DFT results

Crystal  Case  Method  Remark  Result
SiH2I adsorbed on Si-terminated NiSi2(111) precovered with 15.6 Si per nm²  1.15 nm² cell  rev-vdW-DF2  the surface itself rearranges; the layer rearranges into a lower form than its reference  shortest adsorbate-surface Si-Si bond length 2.35 Å; Si-H bond length of the adsorbed species 1.49 Å; Si-I bond length of the adsorbed species 2.49 Å
SiH3CH3* on tetragonal MoSi2(110) (Mo/Si termination)  -  rev-vdW-DF2  -  shortest adsorbate-surface Si-Si bond length 2.50 Å; minimum adsorbate–surface Si–Mo distance 2.87 Å; minimum adsorbate–surface H–Mo distance 1.82 Å; C-H bond length of the adsorbed species 1.10 Å; C-Si bond length of the adsorbed species 1.89 Å; longest silicon-hydrogen bond length in the adsorbate 1.89 Å
SiCl2I adsorbed on the NiSi (010) facet terminated by nickel and silicon (b axis shortest, c axis longest)  -  rev-vdW-DF2  -  shortest adsorbate-surface Si-Si bond length 2.34 Å; minimum adsorbate–surface I–Ni distance 2.68 Å; longest chlorine-silicon bond length in the adsorbate 2.08 Å; Si-I bond length of the adsorbed species 2.55 Å